{"compound": "tetragonal CaBeBCN", "space_group": "P4/mbm, #127", "method": "r2SCAN", "net magnetic moment μ [μ_B/atom]": 0.0}
{"compound": "rhombohedral HfTlB", "space_group": "R3̄m, #166", "method": "r2SCAN", "net magnetic moment μ [μ_B/atom]": 0.0}
{"compound": "tetragonal CsPdCu₅P₂", "space_group": "P4/mmm, #123", "method": "r2SCAN", "net magnetic moment μ [μ_B/atom]": 0.0}
{"compound": "monoclinic (VO)₂(SeO₃)₃", "space_group": "P2₁/c, #14", "method": "r2SCAN", "net magnetic moment μ [μ_B/atom]": 0.0}
{"compound": "orthorhombic ordered BaGe₁.₅Si₀.₅", "space_group": "Pnma, #62", "method": "r²SCAN+rVV10", "net magnetic moment μ [μ_B/atom]": 0.0}
{"compound": "orthorhombic LiZnSnSbO₆", "space_group": "Pnn2, #34", "method": "r²SCAN+rVV10", "net magnetic moment μ [μ_B/atom]": 0.0}
{"compound": "monoclinic K₂SnCl₃F", "space_group": "Cc, #9", "method": "r2SCAN", "net magnetic moment μ [μ_B/atom]": 0.0}
{"compound": "orthorhombic ZrGa₂Ge", "space_group": "Cmcm, #63", "method": "r2SCAN", "net magnetic moment μ [μ_B/atom]": 0.0}
{"compound": "rhombohedral VFe₄Co₃", "space_group": "R3̄m, #166", "method": "r2SCAN", "net magnetic moment μ [μ_B/atom]": 1.8}
{"compound": "CuPt-ordered InAs₀.₅P₀.₅", "space_group": "R3m, #160", "method": "r2SCAN", "net magnetic moment μ [μ_B/atom]": 0.0}
{"compound": "Ni3SiTe5", "space_group": "P31m", "method": "LDA", "net magnetic moment μ [μ_B/atom]": 0.0}
{"compound": "MoAl2", "space_group": "P6222", "method": "r2SCAN", "net magnetic moment μ [μ_B/atom]": 0.0}
{"compound": "trigonal ordered ZrTe₀.₅S₁.₅", "space_group": "P3̄m1, #164", "method": "r²SCAN+rVV10", "net magnetic moment μ [μ_B/atom]": 0.0}
{"compound": "tetragonal BaIrIn₆", "space_group": "P4/mmm, #123", "method": "r2SCAN", "net magnetic moment μ [μ_B/atom]": 0.0}
{"compound": "Bi5Nb3O16", "space_group": "P2", "method": "r2SCAN", "net magnetic moment μ [μ_B/atom]": 0.0}
{"compound": "tetragonal Lu₅Pd₂Cu", "space_group": "I4/mcm, #140", "method": "r2SCAN", "net magnetic moment μ [μ_B/atom]": 0.0}